Simulation summary

| Compound | Symmetry | Case | Functional | Remark | Result |
|---|---|---|---|---|---|
| Nb2CrFe3 | R-3m | - | DFT (LDA) | - | N(E) within ~0.4 eV of EF 1.349 states/eV per atom |
| Si2C | I41/amd | - | hybrid DFT (HSE06) | - | N(E) within ~0.2 eV of EF 0.086 states/eV per atom |
| Ti5Ge3 | #193 | - | r²SCAN-L | - | N(E) within ~0.4 eV of EF 0.741 states/eV per atom |
| EuIn2Ir4Ge4 | I-42m | (100) surface, 10.4 Å film | hybrid DFT (HSE06) | - | N(E) within ~0.2 eV of EF 0.352 states/eV per atom; spin polarization ratio near the Fermi energy 18.62 %; highest spin magnetic moment among all atomic sites 6.999 μ_B |
| RbAgInCl6 | C2 | - | hybrid DFT (HSE06) | - | N(E) within ~0.2 eV of EF 0.584 states/eV per atom |
| Al5CuY3 | #189 | - | DFT (r2SCAN) | - | N(E) within ~0.2 eV of EF 0.388 states/eV per atom |
| Zn2HgSTe2 | #156 | neutral vacancy on the Hg sublattice (V(Hg)), 24-atom cell, μi = μi(pure element) | DFT-PBEsol | doubtful | defect formation enthalpy ΔHf 0.5 eV |
| Sn2Ag6Sr | #123 | substitutional Pb on the Ag site (Pb(Ag)) (14-fold site), 1/24 substitution | DFT-PBEsol | - | substitutional energy 0.6 eV |